Q: What does r²SCAN give for Hf2Ga (space group I4/mcm)?
A: The ρ is 12.06 g/cm³, the E_hull (compound itself excluded from the hull) is -9 meV per atom, the atomization energy per atom is 5.65 eV atom⁻¹ and the density of states at the Fermi energy is 0.83 per eV per atom.

Q: What does r²SCAN+rVV10 give for Li2Ge2Te3 (space group R-3m)?
A: The ρ is 5.18 g/cm³ and the atomization energy per atom is 3.14 eV atom⁻¹.

Q: What does r²SCAN+rVV10 give for monoclinic LZC?
A: The ρ is 2.61 g/cm³, the E_hull (compound itself excluded from the hull) is -22 meV per atom and the atomization energy per atom is 4.07 eV atom⁻¹.
When Li2ZrCl6 (phase not stated) is measured, the density is 2.5 g/cm³ (298 K).

Q: What does r²SCAN+D4 give for 2H-tungsten telluride?
A: The ρ is 9.38 g/cm³ and the E_hull (compound itself excluded from the hull) is 31 meV per atom.
Experimentally, WTe2 (Pmn21) has a density of 9.43 g/cm³.

Task: estimate the r²SCAN result for CoNiBe2 (space group P4/mmm).
Answer: ρ 6.58 g/cm³, atomization energy per atom 4.59 eV atom⁻¹ and density of states at the Fermi energy 0.42 per eV per atom

Task: estimate the r²SCAN+rVV10 result for LuAlF6 (space group R-3).
Answer: ρ 5.09 g/cm³, E_hull (compound itself excluded from the hull) 51 meV per atom and atomization energy per atom 5.84 eV atom⁻¹

Q: What does r²SCAN give for CaCdGe (space group P-62m)?
A: The ρ is 5.43 g/cm³, the E_hull (compound itself excluded from the hull) is -62 meV per atom, the atomization energy per atom is 2.92 eV atom⁻¹ and the density of states at the Fermi energy is 0.04 per eV per atom.

Task: estimate the r²SCAN+rVV10 result for Na2MgSnTe4 (space group Pmn2_1).
Answer: ρ 3.88 g/cm³, E_hull (compound itself excluded from the hull) 59 meV per atom and atomization energy per atom 2.90 eV atom⁻¹

Q: What does r²SCAN+rVV10 give for IrReAs2Te2 (space group P-1)?
A: The ρ is 10.74 g/cm³ and the atomization energy per atom is 4.70 eV atom⁻¹.

Q: What does r²SCAN give for YAlSeO6 (space group P312)?
A: The ρ is 4.86 g/cm³, the E_hull (compound itself excluded from the hull) is 21 meV per atom and the atomization energy per atom is 5.39 eV atom⁻¹.

Task: estimate the r²SCAN+rVV10 result for PdPbPo (space group P2_13).
Answer: ρ 11.14 g/cm³, E_hull (compound itself excluded from the hull) 55 meV per atom, atomization energy per atom 3.60 eV atom⁻¹ and density of states at the Fermi energy 0.35 per eV per atom

Task: estimate the r²SCAN+rVV10 result for InSeF (space group C2/m).
Answer: ρ 5.58 g/cm³, E_hull (compound itself excluded from the hull) 38 meV per atom and atomization energy per atom 3.68 eV atom⁻¹

Task: estimate the r²SCAN result for Ti4CN3 (space group Pm-3m).
Answer: ρ 5.30 g/cm³, E_hull (compound itself excluded from the hull) 5 meV per atom, atomization energy per atom 6.82 eV atom⁻¹ and density of states at the Fermi energy 0.36 per eV per atom

Q: What does r²SCAN+rVV10 give for NaAg5Se (space group P4/nmm)?
A: The ρ is 8.13 g/cm³, the E_hull (compound itself excluded from the hull) is 24 meV per atom, the atomization energy per atom is 3.10 eV atom⁻¹ and the density of states at the Fermi energy is 0.19 per eV per atom.

Task: estimate the GGA-PBE result for Ba2Pb (space group P4/nmm).
Answer: ρ 5.66 g/cm³, E_hull (compound itself excluded from the hull) 71 meV per atom, atomization energy per atom 2.72 eV atom⁻¹ and density of states at the Fermi energy 0.24 per eV per atom

Q: What does r²SCAN give for La3Cr2N6 (space group I4/mmm)?
A: The ρ is 6.77 g/cm³, the E_hull (compound itself excluded from the hull) is 111 meV per atom, the atomization energy per atom is 5.51 eV atom⁻¹ and the density of states at the Fermi energy is 0.37 per eV per atom.

Task: estimate the r²SCAN result for Y2SnTe (space group R-3m).
Answer: ρ 5.82 g/cm³, E_hull (compound itself excluded from the hull) 10 meV per atom, atomization energy per atom 4.71 eV atom⁻¹ and density of states at the Fermi energy 0.15 per eV per atom

Task: estimate the r²SCAN result for CsBH4 (space group F-43m).
Answer: ρ 2.49 g/cm³, E_hull (compound itself excluded from the hull) -121 meV per atom and atomization energy per atom 3.16 eV atom⁻¹
When CsBH4 (cubic, Fm-3m) is measured, the density is 2.404 g/cm³.

Q: What does r²SCAN+D4 give for AgHgNO3 (space group Cm)?
A: The ρ is 6.86 g/cm³.

Task: estimate the r²SCAN result for TaSeS (space group P2_1/m).
Answer: ρ 7.33 g/cm³, E_hull (compound itself excluded from the hull) 26 meV per atom, atomization energy per atom 5.52 eV atom⁻¹ and density of states at the Fermi energy 0.50 per eV per atom

Q: What does r²SCAN give for V3PN (space group Cmcm)?
A: The ρ is 5.99 g/cm³, the E_hull (compound itself excluded from the hull) is 17 meV per atom, the atomization energy per atom is 5.49 eV atom⁻¹ and the density of states at the Fermi energy is 0.63 per eV per atom.

Task: estimate the r²SCAN+D4 result for ordered PSBr0.5Cl0.5 (space group Pm).
Answer: ρ 2.36 g/cm³

Task: estimate the r²SCAN+rVV10 result for SrB4O7 (strontium tetraborate) (space group Pmn2_1).
Answer: ρ 4.05 g/cm³, E_hull (compound itself excluded from the hull) -48 meV per atom and atomization energy per atom 6.81 eV atom⁻¹
In the lab, it shows a density of 4 g/cm³.

Q: What does r²SCAN+rVV10 give for BaI2 (barium iodide) (space group Fm-3m)?
A: The ρ is 4.63 g/cm³, the E_hull (compound itself excluded from the hull) is 34 meV per atom and the atomization energy per atom is 3.77 eV atom⁻¹.
When BaI2 (Pnma) is measured, the density is 5.15 g/cm³ (printed as specific gravity) and the cohesive energy is 236.3 kcal/mol.